[r2SCAN meta-GGA] Ti6WGa5 (No. 12): mean Bader charge on titanium atoms = 1.04 e, mean Bader charge on tungsten atoms = -1.33 e, mean Bader charge on gallium atoms = -0.99 e
[r²SCAN+rVV10] TlAg3TiTe4 (No. 215): mean Bader charge on thallium atoms = 0.52 e, mean Bader charge on silver atoms = 0.12 e, mean Bader charge on titanium atoms = 1.45 e, mean Bader charge on tellurium atoms = -0.58 e
[r2SCAN meta-GGA] Sc2Ni5AlB2 (P4/mbm): mean Bader charge on scandium atoms = 1.59 e, mean Bader charge on nickel atoms = -0.73 e, mean Bader charge on aluminum atoms = 1.48 e, mean Bader charge on boron atoms = -0.51 e
[r²SCAN+rVV10] K2Sc2Bi2Se (No. 139): mean Bader charge on potassium atoms = 0.76 e, mean Bader charge on scandium atoms = 1.57 e, mean Bader charge on bismuth atoms = -1.60 e, mean Bader charge on selenium atoms = -1.47 e
[r²SCAN+rVV10] RhF4 (rhodium tetrafluoride) (No. 65): mean Bader charge on rhodium atoms = 1.98 e, mean Bader charge on fluorine atoms = -0.50 e
[r2SCAN meta-GGA] double perovskite Ca3ReO6: mean Bader charge on calcium atoms = 1.59 e, mean Bader charge on rhenium atoms = 2.86 e, mean Bader charge on oxygen atoms = -1.27 e
[r2SCAN meta-GGA] Y2ScSnC (P4/mmm): mean Bader charge on yttrium atoms = 1.59 e, mean Bader charge on scandium atoms = 1.50 e, mean Bader charge on tin atoms = -2.27 e, mean Bader charge on carbon atoms = -2.40 e
[r²SCAN+rVV10] Ba6Bi2PSe (No. 14): mean Bader charge on barium atoms = 1.22 e, mean Bader charge on bismuth atoms = -1.94 e, mean Bader charge on phosphorus atoms = -1.94 e, mean Bader charge on selenium atoms = -1.52 e
[r2SCAN meta-GGA] CoRu2Ir3 (No. 11): mean Bader charge on cobalt atoms = 0.42 e, mean Bader charge on ruthenium atoms = 0.23 e, mean Bader charge on iridium atoms = -0.29 e
[r2SCAN meta-GGA] BaNiPdGa (No. 160): mean Bader charge on barium atoms = 1.21 e, mean Bader charge on nickel atoms = -0.39 e, mean Bader charge on palladium atoms = -0.86 e, mean Bader charge on gallium atoms = 0.04 e
[r2SCAN meta-GGA] OsBe3 (I4/mmm): mean Bader charge on osmium atoms = -4.67 e, mean Bader charge on beryllium atoms = 1.56 e
[r2SCAN meta-GGA] MnZn3Ga (No. 15): mean Bader charge on manganese atoms = 0.37 e, mean Bader charge on zinc atoms = -0.05 e, mean Bader charge on gallium atoms = -0.24 e
[r²SCAN+rVV10] CsSb4Cl13 (No. 82): mean Bader charge on cesium atoms = 0.90 e, mean Bader charge on antimony atoms = 1.69 e, mean Bader charge on chlorine atoms = -0.59 e
[r²SCAN+rVV10] MoTeSe (No. 164): mean Bader charge on molybdenum atoms = 0.87 e, mean Bader charge on tellurium atoms = -0.32 e, mean Bader charge on selenium atoms = -0.55 e
[r²SCAN+rVV10] RbAuPSe2S (No. 12): mean Bader charge on rubidium atoms = 0.83 e, mean Bader charge on gold atoms = -0.03 e, mean Bader charge on phosphorus atoms = 0.84 e, mean Bader charge on selenium atoms = -0.35 e, mean Bader charge on sulfur atoms = -0.94 e
[r2SCAN meta-GGA] MgIr3B2 (P6/mmm): mean Bader charge on magnesium atoms = 1.67 e, mean Bader charge on iridium atoms = -0.64 e, mean Bader charge on boron atoms = 0.13 e